Simulation summary

cubic ScTaFe₂ intermetallic in Fm3̄m, #225, (110) surface, d_slab = 8.6 Å | PET-OMat-S (machine-learned potential) | γ_surf 2.06 J/m2
HfZrN2 in Pmmn | PET-OMat-S (machine-learned potential) | atomic volume 11.9 Å³/atom
HfTiGe2Si2 in F222, (110) surface, 8.6 Å film | r2SCAN+rVV10 | mean density of states in a window of roughly ±0.2 eV centred on EF 0.533 states/eV per atom
TiTaCN in R3m, (11-20) surface, 4.6 Å film | GGA-PBE (remark: doubtful: it includes the strain energy of another functional's geometry) | γ_surf 3.16 J/m2
triclinic HfN₈PbSi₄ in P1, #1 | GFN1-xTB (tight binding) | atomic volume 12.1 Å³/atom
AlBNAs in Cm, (010) surface, 6.6 Å film | LDA | calculated Eg (direct) 1.116 eV
orthorhombic MgHf₂O₅ (magnesium hafnium oxide) in Cmcm, #63 | MACE-MPA-0 (machine-learned potential) | K0 133 GPa
C16 NiZr₂ in I4/mcm, #140, (101) surface, d_slab = 10.2 Å | r²SCAN | electron work function 3.54 eV
TiTaO4 in I-4m2 | GGA-PBE | net magnetic moment μ 0.13 μB/atom
monoclinic TiTaSi₄ (titanium tantalum silicide) in C2/m, #12, (110) surface, d_slab = 10.2 Å | GGA-PBEsol | electron work function 3.71 eV
orthorhombic titanium monosilicide in Cmmm, #65, (100) surface, d_slab = 14.5 Å | LDA | electron work function 4.01 eV
Nb2C in P-3m1, under -1% of biaxial strain in the (0001) plane | GGA-PBEsol | mean density of states in a window of roughly ±0.4 eV centred on EF 0.487 states/eV per atom